- amorphous 1:3:2 indium-gallium-zinc oxide, O atom (neighbours Ga at 1.89 Å (which has 5 O), In at 2.09 Å (5 O), In at 2.16 Å (4 O); 2.68 Å from the defect) at an O vacancy (charge +1; the missing O was bonded to 1 In and 2 Ga; nearest metals In at 2.1 Å, Ga at 2.1 Å, Ga at 2.8 Å, Ga at 3.2 Å and Ga at 3.3 Å): HSE06 on r2SCAN geometries (remark: a learned potential made the glass; it may ionize in a larger cell; this form is never the stable one in HSE06) local s spin magnetization inside the PAW sphere 0.013 electrons, spin-up minus spin-down p occupancy of the atom's PAW sphere 0.041 electrons
- gas-phase dissociative ionization e⁻ + BCl2(OtBu) → BCl(OtBu)⁺ + Cl + 2 e⁻: B2GP-PLYP-D3(BJ)//ωB97X-D3(BJ) (remark: not checked against measurements) thermodynamic energy threshold E_thr at 0 K 10.99 eV
- OH-terminated α-cristobalite SiO2(101) with 4.9 single Si-OH groups per nm², band of the O-H stretch of hydrogen-bonded OH bonded to Si (the higher in wavenumber of 2 such; one mode per cell) at the reacting site after the step O-H* + Mo(NtBu)2(NMe2)2 → O-Mo(NtBu)2(NMe2)* + HNMe2, computational cell 1.6 nm² in area: r2SCAN+rVV10 (remark: not checked against measurements; the product may have lower forms) infrared intensity per cell for polarization perpendicular to the surface 18 km/mol
- wurtzite AlN with Zn on 8.33% of the cation sites and Si on 8.33% of the cation sites, (0001) film at 0% biaxial strain, one quasi-random Al40Zn4Si4N48 cell, lowest unconstrained path found for polarization reversal in 48 formula units: r2SCAN+rVV10 V‡ per cation site 21.09 Å³, c/a ratio at the transition state 1.634, theoretical VBM–CBM gap (at the transition state) 3.6 eV
- Si-substituted HfO2 (monoclinic, P21/c) with a Si cation fraction of 3.12%, zero external stress, random alloy modelled by one Hf31SiO64 SQS: LDA (remark: not checked against measurements) shortest edge length of the pseudo-cubic unit cell 5.036 angstrom, intermediate pseudocubic lattice parameter 5.111 angstrom, longest edge of the pseudocubic cell 5.227 angstrom
- wurtzite zinc monoxide (space group P6_3mc, hexagonal), zinc vacancy defect, lowest-energy configuration for each charge state: HSE06 (remark: not checked against measurements) min eig(Pij), elastic dipole tensor, q = -2, EF − E_VBM = 0 (positive for expansion) 1.8 eV, intermediate principal double-force moment of the defect (elastic dipole, positive = expansive), charge -2, Fermi level at the top of the valence band 2.1 eV, largest eigenvalue of the defect force-dipole tensor at charge -2, with the Fermi level at the valence band edge (positive when the defect expands the lattice) 2.1 eV
- NiSi2 (nickel disilicide) (space group Fm-3m, cubic): RPBE on rescaled r2SCAN geometries (remark: not checked against measurements) area-normalised bulk conductance in the ballistic limit ([001] direction, 300 K) 0.569 ×10¹⁵ S/m²
- one Sb atom on a free-standing trigonal-prismatic (1H) WS2 monolayer missing one S atom from its upper face, transition state for permeation through the layer: r2SCAN+rVV10 energy penalty for distorting the sheet 10.26 eV